Calculations on intermetallic Pt$_4$AgTi$_3$Cu$_2$ [Pmmm, orthorhombic] with MACE-MPA-0 (machine-learned potential) (remark: doubtful: the cell and its end members may not have kept one structure) yield an energy of mixing from Pt4AgCu5 and Pt4AgTi5 in the Pmmm structure of -92.43 meV/atom.